Calculated properties

HISS run on diamond cubic Si [Fd-3m], Tc on Si's site, net spin 1 μB at charge 0 and 0 μB at charge -1 (remark: this method missed its lab check) finished: (0/-) level relative to the valence band maximum = 0.78 eV, (0/-) level's depth below the conduction band minimum = 0.64 eV [measured: Si (Fd-3m): defect level below the conduction band = 0.07 eV (for Tc, acceptor)]
PBE0-D3(BJ)//ωB97X-D3(BJ) run on gaseous MnCp(CO)2(CNMe), name: dicarbonyl(cyclopentadienyl)(methyl isocyanide)manganese (remark: not checked against measurements; the ion is at best metastable; a dipole-bound anion wouldn't show in this basis) finished: adiabatic electron affinity = -0.05 eV
PBEsol on HSE06 geometries run on wurtzite aluminum nitride, S_N–v_N complex, charge +1, spin 1/2, about C1 symmetry, nucleus: Al with 3 N at 1.87 to 1.89 Å, 3.12 Å from the atom with the most spin finished: ²⁷Al nuclear quadrupole coupling constant (NQCC) = 10.7 MHz, atomic spin population (Voronoi partitioning) = 0.147 electrons
rev-vdW-DF2 run on La_Mo defect in a free-standing 2H-MoSe2 monolayer (remark: such values missed their lab check) finished: (-/2-) level relative to the valence band maximum = 1.40 eV, (-/2-) level's depth below the conduction band minimum = 0.10 eV, (-1/-2) charge transition level relative to the vacuum level = -4.14 eV
one-shot HSE06 on r²SCAN+rVV10 orbitals and geometries run on freestanding (010)-oriented Hf0.5Zr0.5O2 thin film 6 cation layers thick, cut from the ferroelectric orthorhombic Pca2_1 phase, polar c axis, layer-by-layer Hf/Zr ordering, 3 adsorbed H2O per face per 27 Å² surface unit cell (remark: not checked against measurements) finished: excess energy over the bulk monoclinic (P21/c) polymorph and free H2O molecules at 0 K = -24.8 meV per cation
r²SCAN+rVV10 on rev-vdW-DF2 geometries run on pristine Al(111), ordered monolayer of the thiol C6HF5S (R-SH → RS* + ½ H2, R = pentafluorophenyl), molecules packed at 3.63 per nm², 2 to a cell (remark: not checked against measurements; a thicker slab binds a little more weakly) finished: ΔE_rxn per molecule (vs uncoated surface + gas, negative if favourable) = -1.50 eV
DFT-r2SCAN run on alpha-alumina, carbon hopping between interstitial positions, path: the lowest for long-range travel, charge +4 (remark: depends on the cell's size; not checked against measurements) finished: migration energy = 3.63 eV
HSE06-D3//r²SCAN+rVV10 run on trisilylamine adsorbed on bare hexagonal La2O3(0001), molecular adsorption, coverage 0.83 nm⁻² (remark: not checked against measurements) finished: ΔE_ads (negative means binding) = -2.01 eV
rev-vdW-DF2 run on bare Ir(111) surface, band of the symmetric C-H stretch of CH2 bonded to C and Ir (mixed with the antisymmetric C-H stretch of CH3 bonded to C; one mode per cell) at the reacting site before the step Et* + H* → C2H6 (earlier: C2H6 dissociates at a bond to H), 1.0 nm² surface cell (remark: such values missed their lab check in r2SCAN+rVV10) finished: band position (harmonic approximation) = 2930 1/cm
DFT-r2SCAN run on hafnon (hafnium silicate), La_Hf–P_Si complex, most stable geometry for each charge state (remark: not checked against measurements) finished: relaxation volume ΔV_rel of the -2 charge state, Fermi energy at the valence band edge = 23.1 Å³, relaxation volume of the defect with charge -2, electron chemical potential at the CBM = 15.2 Å³, biaxial strain coefficient of the formation energy ((001) plane, tensile strain positive) in charge state -2, Fermi energy at the valence-band maximum = -372 meV/%, lowest slope of formation energy vs. tensile strain among defect orientations, uniaxial stress along [100], charge -2, Fermi level at the valence band maximum = -178 meV/%, max. dE_f/dε over orientations (uniaxial stress ∥ [100], tensile ε > 0, q = -2, EF = E_VBM) = -175 meV/%
r²SCAN+rVV10 run on SrF2(111), reaction Sr* + 2 F* + 2 NH3(g) → Sr vacancy + SrF2(NH3)2(g) at a top Sr atom (originally bonded to 7 F), 1.29 nm² cell (remark: not checked against measurements) finished: ΔE_rxn per atom removed (overall reaction) = 5.11 eV
r²SCAN + one-dimensional multiphonon theory with HSE06 coupling run on wurtzite beryllium oxide [P63mc], v_O, spin magnetic moments of 1 and 0 μB in charge states -1 and -2, respectively (remark: one charge is never the lowest (negative U); such values missed their lab check badly, and real capture can be far faster) finished: σn(T = 300 K) for direct multiphonon capture of an electron at a defect of charge -1 = 1.8e-22 cm²
ωB97M-V/SMD//B3LYP-D4 run on wet-etch step in which aqueous OH⁻ breaks the Hf-O bond of the HfO2 cluster model Hf(OH)3-OHf(OH)3, hydrolytic pathway, 1 M etchant, 6 added explicit waters (remark: this method missed its lab check; the metal has fewer neighbors than in many solids, so may react far more easily than its film; the metal may hold too few waters; ωB97M-V's barriers on metals are below measured ones; forms with a further bridge, which can be much lower, were left out) finished: largest free energy barrier at 25 °C measured from the reactants or any preceding minimum = 50.9 kJ mol⁻¹, log10(k_Eyring/s⁻¹) per bond at 25 °C with 1 mol/L etchant = 3.9
DFT-r2SCAN run on gallium zinc oxide (amorphous, 1 Ga per 2 Zn), Ga atom (neighbours O at 1.85, 1.86 and 1.93 Å; H at 1.57 Å; nearest metal Zn at 3.02 Å; 1.57 Å from the defect) at an O vacancy holding two H (charge 0; as two H on metals; the missing O was bonded to 1 Ga and 3 Zn; nearest metals Ga at 1.7 Å, Zn at 2.2 Å, Zn at 2.4 Å, Zn at 2.5 Å and Zn at 3.3 Å) (remark: such values missed their lab check; a learned potential made the glass; includes a lasting rearrangement of the glass) finished: C_Q(⁷¹Ga) = 19.6 MHz, quadrupolar asymmetry = 0.83
DFT (LDA) run on noncentrosymmetric orthorhombic Pca2₁ polymorph of Hf0.5Zr0.5O2, (011) thin film, in-plane biaxial strain -2%, one Hf16Zr16O64 quasirandom supercell, homogeneous ferroelectric switching along the polar/spacer layer-exchange path (remark: not checked against measurements) finished: ferroelectric switching barrier = 45.8 meV per formula unit, half the switched polarization along c = 59.7 μC/cm²
RPBE run on Ag [Fm-3m], In migration by the vacancy mechanism, path: the lowest for long-range travel, on Ag's site, paired with a vacancy of Ag (remark: a rival form or path lies close; the same calculation in PBEsol missed its lab check) finished: migration volume (positive if pressure raises the barrier) = 3.7 Å³, lowest slope of migration energy vs. tensile biaxial strain in the (111) plane among hop orientations = -23 meV/%, biaxial strain sensitivity of the activation energy for migration, (111) plane, tension positive, signed maximum over orientations = -17 meV/%, min. dE_m/dε over orientations (uniaxial stress ∥ [100], tensile ε > 0) = -46 meV/%, max. dE_m/dε over orientations (uniaxial stress ∥ [100], tensile ε > 0) = 19 meV/%
rev-vdW-DF2//r²SCAN+rVV10 run on GaN(10-10), with one F on each top Ga and one H on each top N, after replacing 6.1 N per nm² by 3 F each, removal of one surface atom as GaF3(g), 0.99 nm² cell (remark: not checked against measurements; an upper bound) finished: energy of removal at the most favourable site found, using surface ligands where any are needed = 2.30 eV
harmonic transition-state theory on optB88-vdW//rev-vdW-DF2 run on CH2CHCH2(ads) → CH2CCH2(ads) + H(ads) on the Pt(111) surface (remark: the same calculation in rev-vdW-DF2 missed its lab check on barriers) finished: log10 of the forward rate constant in s⁻¹ at 200 °C = 5.1, log10 of the forward rate constant in s⁻¹ at 300 °C = 6.5, log10 of the forward rate constant in s⁻¹ at 400 °C = 7.6, common logarithm of the rate constant of the back reaction in s⁻¹ per site, at 300 °C and unit coverages = 7.8
RPBE//r²SCAN+rVV10 run on alpha-cristobalite SiO2 (101) surface, single silanol coverage 4.9 /nm², reaction O-Co(C5H5)* + H2S → O-Co(SH)* + CpH (co-reactant's ligand exchange; following O-H* + CoCp2 → O-Co(C5H5)* + CpH; the grafted Co is bonded to one O and one OH of the surface), 1.63 nm² supercell (remark: not checked against measurements; its electronic state is in doubt; the reference surface isn't in its lowest form) finished: adsorption energy prior to reaction, negative for binding = -0.63 eV, energy of the separated products relative to the separated reactants = 0.11 eV, reaction energy at the most stable site found, from separated reactants to separated products = 0.04 eV, ΔE_rxn from the separated reactants to the adsorbed products, prior to desorption = -0.46 eV
DFT-r2SCAN run on indium zinc oxide (amorphous, 1 In per 3 Zn), O atom (bonded to 1 In and 3 Zn; 3.64 Å from the defect) at interstitial H (charge -1; as a hydroxyl; nearest metals In at 2.6 Å, Zn at 2.7 Å, In at 2.7 Å, Zn at 2.9 Å and Zn at 2.9 Å) (remark: such values missed their lab check; a learned potential made the glass; it may ionize in a larger cell; metals trap two of the electrons, and in HSE06 such forms are almost never as stable as charge +1; includes a lasting rearrangement of the glass) finished: C_Q (e²qQ/h) of ¹⁷O = -2.30 MHz, quadrupolar asymmetry = 0.73
DFT-r2SCAN run on non-crystalline In–Ga–Zn oxide with [In]:[Ga]:[Zn] = 1:2:1, interstitial H (charge -1) (remark: not checked against measurements; a learned potential made the glass; with the core hole its sign may differ; most sites include a lasting rearrangement of the glass; most sites probably have a lower form) finished: 1σ of the initial-state O 1s ΔBE across 31 sites (mean over O within 4 Å of the defect, vs. the same atoms without the defect) = 0.12 eV
harmonic transition-state theory on r²SCAN+rVV10//rev-vdW-DF2 run on dissociation of adsorbed Rh(CH2CHCH2)3 into adsorbed Rh(CH2CHCH2)2(CH2CHCH) and H on H-precovered Rh(211) (11.2 H atoms per nm²), supercell area of 1.78 nm² (remark: the same calculation in rev-vdW-DF2 missed its lab check on clean surfaces' barriers; only an estimate, as no saddle converged; the slab's lower magnetic state isn't used; may be too fast, as any rise to the separated fragments isn't counted) finished: log10 of the forward rate constant in s⁻¹ at 200 °C = 12.1, log10 of the forward rate constant in s⁻¹ at 300 °C = 12.4, log10 of the forward rate constant in s⁻¹ at 400 °C = 12.6
ωB97M-V//ωB97X-D3(BJ) run on gas-phase dissociative ionization e⁻ + CoCp(thf) → CoCp⁺ + THF + 2 e⁻, thf: tetrahydrofuran (remark: not checked against measurements) finished: thermodynamic threshold energy at 0 K = 7.79 eV
r²SCAN + T-matrix and Boltzmann transport run on beta-silicon nitride [P63/m], Pb_Si, charge state 0, orientational average (remark: this method missed its lab check; rough, as it's largely extrapolated to long waves; this method makes the pure crystal's conductivity far too high) finished: 300 K lattice thermal conductivity at a defect density of 1E21 cm-3 = 14.6 W/m·K